First-principles data

m-HfO2, Se_O, at the O site with 3 Hf neighbors (average distance 2.08 Å), spin moment 0 μB in the +4 charge state and 1 μB in the +3 charge state, with the +4 charge state in a metastable structure by HSE06 (remark: it has rearranged away from the named sites; one charge is never the lowest (negative U); the host also self-traps holes; such barriers missed their lab check, and real ones can be far lower) -> classical h⁺ capture barrier (CCD curve crossing, q_initial = +3) 0.00 eV, ΔE_b for h⁺ capture (Marcus), initial charge state +3 0.00 eV